Fe2P2O7 [P21/c], neutral O interstitial, 44-atom cell / HSE06 (remark: doubtful) / computed largest energy gap near the Fermi level 1.060 eV
GeK₂Se₃ [#2] / HSE06 / computed largest energy gap near the Fermi level 2.696 eV / computed E_LUMO − E_HOMO 2.696 eV
MgO₆WZn₂ [#146], aluminum-for-zinc substitution (3-fold site), 1 out of 8 / AM05 / computed largest energy gap near the Fermi level 2.691 eV / computed E_LUMO − E_HOMO 0.000 eV
HgCrF6 [R-3], neutral Ar interstitial, 32-atom cell / GW (G₀W₀@r2SCAN) (remark: doubtful) / computed largest energy gap near the Fermi level 2.623 eV
F₆LiTa [#148], lead-for-lithium substitution, 1 out of 4 / HSE06 / computed largest energy gap near the Fermi level 5.656 eV / computed E_LUMO − E_HOMO 0.000 eV / net magnetic moment of the simulation cell (spin only) 1 Bohr magnetons / highest spin magnetic moment among all atomic sites 0.271 Bohr magnetons
YPb2SbO6 [C2/m] / GW (G₀W₀@HSE06) / computed largest energy gap near the Fermi level 3.546 eV / computed E_LUMO − E_HOMO 3.546 eV
Ba₃Nb₂O₉Sr [#164] / HSE12s / computed largest energy gap near the Fermi level 4.825 eV / computed E_LUMO − E_HOMO 4.825 eV
CdHg2Zn2S5 [R3m] / r²SCAN / computed largest energy gap near the Fermi level 0.668 eV / computed E_LUMO − E_HOMO 0.668 eV
HfO₈Sn₃ [#3] / r²SCAN / computed largest energy gap near the Fermi level 3.031 eV / computed E_LUMO − E_HOMO 3.031 eV
MgNaSb [#129] / HSE12 / computed largest energy gap near the Fermi level 1.799 eV / computed E_LUMO − E_HOMO 1.799 eV
MgO₈Sc₄Zn [#160], indium-for-zinc substitution, 1 out of 4 / GAM / computed largest energy gap near the Fermi level 3.119 eV / computed E_LUMO − E_HOMO 0.089 eV
N₃YZn₃ [#194] / HSE06 / computed largest energy gap near the Fermi level 1.844 eV / computed E_LUMO − E_HOMO 1.844 eV
Ba3NiO4 [R-3c], Cd substituting for Ni, 1 in 4 / HSE06 / computed largest energy gap near the Fermi level 3.407 eV / computed E_LUMO − E_HOMO 3.407 eV / net magnetic moment of the simulation cell (spin only) 6 Bohr magnetons / highest spin magnetic moment among all atomic sites 1.536 Bohr magnetons
BaSn₅Te₆ [#12], neutral vacancy on the tellurium sublattice (site 2 of 2), 36-atom supercell / rev-vdW-DF2 / computed largest energy gap near the Fermi level 0.552 eV / computed E_LUMO − E_HOMO 0.552 eV
FePO4 [C2] / r²SCAN / computed largest energy gap near the Fermi level 2.553 eV / computed E_LUMO − E_HOMO 2.553 eV
RbTlClBr [P4/mmm], neutral Tl vacancy, 32-atom cell / HSE06 / computed largest energy gap near the Fermi level 3.735 eV / computed E_LUMO − E_HOMO 0.000 eV